{"formula": "single hydrogen atom at an oxygen vacancy site in amorphous In-Ga-Zn oxide, cation ratio In:Ga:Zn = 1:1:4", "case": "site mean", "xc": "DD-PBE0 + transition-state theory with r2SCAN prefactors", "remark": "a learned potential made the glass; not checked against measurements", "lg(k/s⁻¹) at 250 °C of the lowest-barrier reaction turning metal-bound H into hydroxyl, q = +1": 0.8}
{"formula": "V_O in amorphous In-Zn-O (In:Zn = 1:1 at. ratio)", "case": "site mean", "xc": "HISS + transition-state theory with r2SCAN prefactors", "remark": "a learned potential made the glass; not checked against measurements; only 8 of 28 sites gave a value; in r2SCAN it would probably ionise first at most sites; a larger cell would probably lower r2SCAN's barrier at most sites", "log10 k_hop(100 °C) in s⁻¹, minimum-Em vacancy jump, vacancy charge 0": -14.5, "log10 k_hop(250 °C) in s⁻¹, minimum-Em vacancy jump, vacancy charge 0": -6.4, "log10 k_hop(400 °C) in s⁻¹, minimum-Em vacancy jump, vacancy charge 0": -2.0}